Simulation summary

According to PBE, the (001) surface of NiAl2 (space group Immm) (4.0 Å film) has a surface energy of 1.51 J/m².

According to PBE, ordered Sc₀.₆In₀.₄N (100) (space group C2/m) (thickness t = 9.3 Å) has a surface energy of 2.14 J/m².

According to optB88-vdW, anti-CdCl2-type Cs₂O (112̄0) (thickness t = 6.2 Å) (remark: doubtful: it includes the strain energy of another functional's geometry) has a surface energy of 0.38 J/m².

At the MACE-MPA-0 (machine-learned potential) level, the (010) surface of PdNiGe2 (space group Pmn21) (16.7 Å film) shows a surface energy of 1.23 J/m².

According to r2SCAN, ordered AlP₀.₅As₀.₅ (112̄0) (space group R3m) (thickness t = 7.9 Å) (remark: doubtful: it includes the strain energy of another functional's geometry) has a surface energy of 0.92 J/m².

At the PBE level, L10 MnGa (110) (space group P4/mmm) (thickness t = 15.3 Å) shows a surface energy of 1.41 J/m².

According to PBEsol, ordered Cd₀.₅Zn₀.₅O (112̄0) (space group R3m) (thickness t = 6.9 Å) (remark: doubtful: it includes the strain energy of another functional's geometry) has a surface energy of 0.72 J/m².

At the MACE-MPA-0 (machine-learned potential) level, the (100) surface of Ca3Au (space group Pnma) (7.8 Å film) shows a surface energy of 0.50 J/m².

At the PET-OMat-S (machine-learned potential) level, β-tin-type InSb (100) (thickness t = 9.0 Å) shows a surface energy of 0.31 J/m².

According to TPSS, the (110) surface of K2Zn6O7 (space group P42/mnm) (7.7 Å film) (remark: doubtful: it includes the strain energy of another functional's geometry) has a surface energy of 0.90 J/m².

According to PBEsol, TaSiAs (100) (space group P4/nmm) (thickness t = 3.5 Å) has a surface energy of 1.77 J/m².

At the PBEsol level, RuIr (101̄0) (space group P3̄m1) (thickness t = 9.4 Å) shows a surface energy of 3.23 J/m².

According to WC, In₂NP (112̄0) (space group P3m1) (thickness t = 9.7 Å) (remark: doubtful: it includes the strain energy of another functional's geometry) has a surface energy of 0.50 J/m².

At the PBE+U level, ordered Zn₀.₅Hg₀.₅Te (112̄0) (space group R3m) (thickness t = 6.8 Å) (remark: doubtful: it includes the strain energy of another functional's geometry) shows a surface energy of 0.17 J/m².

According to SevenNet-0 (machine-learned potential), C54 TiSi₂ (010) (thickness t = 8.3 Å) has a surface energy of 1.42 J/m².

According to PBE, SrMg₂FeH₈ (101̄0) (space group P3̄m1) (thickness t = 11.7 Å) (remark: doubtful) has a surface energy of 0.48 J/m².